Crystal & Space group & Theory & Remark & Mixing energy relative to CaTlSCl and CaTlSBr in the R3m structure [meV/atom] \\
\hline
Ca₂Tl₂S₂BrCl & Pm, no. 6 & r²SCANh & doubtful: it includes the strain energy of another functional's geometry & 0.356 \\